When VZnSiO5 (space group P-1, #2) is calculated with r2SCAN+U, the energy above hull is 46 meV/atom and the density is 4.29 g/cm³.